First-principles data

HSE06-D3(BJ)//r2SCAN+rVV10 with a ωB97M-V cluster correction run on Si(100)-(2×1), with one NH2 and one H on each dimer, and every NH2 on the same side of the row, etch step (*Si)2(*SiH)Si(NH2) + HCl(g) → (*Si)2(*SiH)SiCl + NH3(g) (HCl replacing NH2), 1.18 nm² cell (remark: r2SCAN+rVV10 missed its lab check on barriers; a higher saddle may lie on the way; the saddle covers only a later part of the step; the saddle covers only part of the step) finished: reverse barrier (from the adsorbed products) = 0.48 eV
DFT-r2SCAN run on an N vacancy near the interface of SiO2 on the polar faces of Al0.25Ga0.75N, 0.7 Å into the Al0.25Ga0.75N from interface 2, the N face, (000-1), of Al0.25Ga0.75N against SiO2, total charge +2, reaction: H in the N vacancy → the vacancy + H on a nearby anion (remark: one path at one site in one model; may include a change elsewhere in the stack; the products have a lower arrangement; not checked against measurements) finished: reverse barrier = 1.50 eV, reaction energy (final less initial state) = 0.13 eV